{"compound": "TiHfN2", "space_group": "R-3m", "method": "DFT-r2SCAN", "ΔEf [eV per atom]": -1.89}
{"compound": "AgGa3As2Te2", "space_group": "P-4m2", "method": "SCAN+rVV10", "ΔEf [eV per atom]": -0.27}
{"compound": "Y2CuNi", "space_group": "P4/mmm", "method": "r2SCAN+rVV10", "ΔEf [eV per atom]": -0.28}
{"compound": "LiTaRuPb", "space_group": "F-43m", "method": "SCAN", "ΔEf [eV per atom]": -0.15}